{"compound": "tetragonal (NH4)3KCu2Cl8·4H2O", "space_group": "P-4", "method": "r²SCAN+rVV10", "N_v at room temperature [cm⁻³]": 4.5e+19, "splitting between the top valence band and the next same-spin band [eV]": 0.13, "energy offset to the valence-band maximum of the other spin channel [eV]": 0.11}
{"compound": "BaInCrF6", "space_group": "P3m1", "method": "r²SCAN+U", "N_v at room temperature [cm⁻³]": 1.1e+20, "splitting between the top valence band and the next same-spin band [eV]": 0.96, "energy offset to the valence-band maximum of the other spin channel [eV]": 0.10}
{"compound": "rhombohedral Mg2Cr3VS8", "space_group": "R-3m", "method": "r2SCAN meta-GGA", "N_v at room temperature [cm⁻³]": 5e+19, "splitting between the top valence band and the next same-spin band [eV]": 0.23, "energy offset to the valence-band maximum of the other spin channel [eV]": 0.77}
{"compound": "monoclinic PbFe3(CO3)4", "space_group": "C2", "method": "r²SCAN+U", "N_v at room temperature [cm⁻³]": 6.5e+20, "splitting between the top valence band and the next same-spin band [eV]": 0.10, "energy offset to the valence-band maximum of the other spin channel [eV]": 0.17}
{"compound": "monoclinic PuTi2O6", "space_group": "C2/m", "method": "r2SCAN meta-GGA", "N_v at room temperature [cm⁻³]": 8.4e+19, "splitting between the top valence band and the next same-spin band [eV]": 0.26, "energy offset to the valence-band maximum of the other spin channel [eV]": 1.53}
{"compound": "orthorhombic KZnNpS3", "space_group": "Cmcm", "method": "r²SCAN+rVV10", "N_v at room temperature [cm⁻³]": 1e+20, "splitting between the top valence band and the next same-spin band [eV]": 0.00, "energy offset to the valence-band maximum of the other spin channel [eV]": 2.29}
{"compound": "monoclinic Cu3(OH)2F4", "space_group": "P2_1/c", "method": "r2SCAN meta-GGA", "N_v at room temperature [cm⁻³]": 1.8e+20, "splitting between the top valence band and the next same-spin band [eV]": 0.00, "energy offset to the valence-band maximum of the other spin channel [eV]": 0.07}
{"compound": "Ac2MgRuO6", "space_group": "Fm-3m", "method": "r2SCAN meta-GGA", "N_v at room temperature [cm⁻³]": 8.8e+20, "splitting between the top valence band and the next same-spin band [eV]": 2.29, "energy offset to the valence-band maximum of the other spin channel [eV]": 0.48}
{"compound": "MgPaPuO6", "space_group": "P-31c", "method": "r2SCAN meta-GGA", "N_v at room temperature [cm⁻³]": 2e+20, "splitting between the top valence band and the next same-spin band [eV]": 0.00, "energy offset to the valence-band maximum of the other spin channel [eV]": 0.37}
{"compound": "triclinic SnV2(P2O7)2", "space_group": "P1", "method": "r²SCAN+U", "N_v at room temperature [cm⁻³]": 2.1e+20, "splitting between the top valence band and the next same-spin band [eV]": 0.11, "energy offset to the valence-band maximum of the other spin channel [eV]": 1.45}
{"compound": "CuCrAsO6", "space_group": "P42nm", "method": "r²SCAN+U", "N_v at room temperature [cm⁻³]": 3.5e+20, "splitting between the top valence band and the next same-spin band [eV]": 0.00, "energy offset to the valence-band maximum of the other spin channel [eV]": 0.42}
{"compound": "CmVS3", "space_group": "Pnma", "method": "r2SCAN meta-GGA", "N_v at room temperature [cm⁻³]": 9.9e+19, "splitting between the top valence band and the next same-spin band [eV]": 0.00, "energy offset to the valence-band maximum of the other spin channel [eV]": 0.17}